Calculated properties

Calculations on orthorhombic LaInO3 in Pnma with r2SCANh yield a calculated energy band gap of 4.3 eV.

With HSE06, we obtain for BaAgBiSe3 in P21/m, monoclinic a calculated energy band gap of 1.5 eV.

Calculations on InSbF6 in R-3, rhombohedral with HSE06 yield a calculated energy band gap of 3.9 eV.

With r2SCAN, we obtain for Hf3InN in Cmcm a calculated energy band gap of 0.0 eV.

Calculations on ZrNb2C3 in Immm, orthorhombic with revTPSS yield a calculated energy band gap of 0.0 eV.

Calculations on InGeSe in R-3m, rhombohedral (start: r²SCAN) with GW (G0W0@r2SCAN) yield a calculated energy band gap of 0.8 eV.

With HSE06, we obtain for K2CN2 in C2/m, monoclinic a calculated energy band gap of 4.7 eV.

With r2SCAN+D4, we obtain for Li2SiSe3 in Cmc21, orthorhombic a calculated energy band gap of 2.7 eV.